Calculated properties

Compound, Space group, Method, Remark, Result
MgNi2Co2O5 (magnesium nickel cobalt oxide), No. 166, r2SCAN+U, -, max. atomic moment 2.60 Bohr magnetons; saturation magnetisation μ_0M_s 0.00 T; ferromagnetic stabilization energy relative to the lowest competing magnetic order -71 meV per magnetic atom
V3Tc2F15, P1, r2SCAN+U, -, max. atomic moment 2.07 Bohr magnetons; saturation magnetisation μ_0M_s 0.08 T; absolute DOS spin polarization at EF 100 %
CoCrS2 (cobalt chromium sulfide), No. 160, r2SCAN+rVV10, -, max. atomic moment 2.84 Bohr magnetons; saturation magnetisation μ_0M_s 0.18 T; absolute DOS spin polarization at EF 100 %; ferromagnetic stabilization energy relative to the lowest competing magnetic order -14.5 meV per magnetic atom
GdNi2As2 (gadolinium nickel arsenide), No. 139, r²SCAN, -, max. atomic moment 7.07 Bohr magnetons; saturation magnetisation μ_0M_s 0.00 T; absolute DOS spin polarization at EF 0.0 %; ferromagnetic stabilization energy relative to the lowest competing magnetic order -5 meV per magnetic atom
intermetallic GdRhBi, No. 186, r²SCAN, -, max. atomic moment 7.07 Bohr magnetons; saturation magnetisation μ_0M_s 0.00 T; absolute DOS spin polarization at EF 0.0 %; ferromagnetic stabilization energy relative to the lowest competing magnetic order -8 meV per magnetic atom
Fe2OF4, No. 10, r2SCAN+U, -, max. atomic moment 3.95 Bohr magnetons; ferromagnetic stabilization energy relative to the lowest competing magnetic order -194 meV per magnetic atom
Ba2MnHg2As2O2, No. 139, r²SCAN, -, max. atomic moment 4.08 Bohr magnetons; saturation magnetisation μ_0M_s 0.00 T; absolute DOS spin polarization at EF 0.0 %; ferromagnetic stabilization energy relative to the lowest competing magnetic order -6.1 meV per magnetic atom
dolomite-type LuCr(BO3)2, -, PBE, -, max. atomic moment 2.44 Bohr magnetons; saturation magnetisation μ_0M_s 0.00 T; ferromagnetic stabilization energy relative to the lowest competing magnetic order 0.0 meV per magnetic atom
intermetallic Ti6Al7, No. 166, r²SCAN, -, max. atomic moment 0.33 Bohr magnetons; absolute DOS spin polarization at EF 9 %
intermetallic MnNiGa3, No. 156, r²SCAN, -, max. atomic moment 3.35 Bohr magnetons; saturation magnetisation μ_0M_s 0.52 T; absolute DOS spin polarization at EF 46 %; ferromagnetic stabilization energy relative to the lowest competing magnetic order 16 meV per magnetic atom
Fe2IrSi, R-3m, r²SCAN, -, max. atomic moment 2.97 Bohr magnetons; saturation magnetisation μ_0M_s 1.27 T; absolute DOS spin polarization at EF 7 %; ferromagnetic stabilization energy relative to the lowest competing magnetic order 54 meV per magnetic atom
Bi4CuCoO8 (bismuth copper cobalt oxide), No. 103, r2SCAN+U, -, max. atomic moment 2.50 Bohr magnetons; saturation magnetisation μ_0M_s 0.11 T; ferromagnetic stabilization energy relative to the lowest competing magnetic order -10 meV per magnetic atom
Sr2CuO2(CO3), P-421m, r²SCAN, -, max. atomic moment 0.49 Bohr magnetons; saturation magnetisation μ_0M_s 0.00 T; ferromagnetic stabilization energy relative to the lowest competing magnetic order -65 meV per magnetic atom
CaMo6Se2S6, No. 148, r²SCAN, the magnetic order is undecided, max. atomic moment 0.12 Bohr magnetons; saturation magnetisation μ_0M_s 0.05 T; absolute DOS spin polarization at EF 15 %; ferromagnetic stabilization energy relative to the lowest competing magnetic order 1 meV per magnetic atom
Zn2NiMn3O8 (zinc nickel manganese oxide), No. 12, r²SCAN, -, max. atomic moment 3.27 Bohr magnetons; saturation magnetisation μ_0M_s 0.72 T; absolute DOS spin polarization at EF 100 %; ferromagnetic stabilization energy relative to the lowest competing magnetic order -15 meV per magnetic atom
Li2MnO2 (lithium manganese oxide), No. 5, r2SCAN+rVV10, -, max. atomic moment 3.61 Bohr magnetons; saturation magnetisation μ_0M_s 0.00 T; ferromagnetic stabilization energy relative to the lowest competing magnetic order -87 meV per magnetic atom